Computed values

Calculations on LiSrAs (space group P-6m2) with r²SCAN yield a ρ of 3.89 g/cm³, an energy above the convex hull of competing phases of 90 meV/atom and an E_coh of 3.20 eV per atom.